Simulation summary

monoclinic Y4In2O [P2_1/m], -1% (001) biaxial strain; SOGGA11; density of electronic states g(E) within roughly 0.4 eV on either side of the Fermi level: 0.596 states/eV per atom
monoclinic Ni8As2P [C2/m]; AM05; density of electronic states g(E) within roughly 0.4 eV on either side of the Fermi level: 0.575 states/eV per atom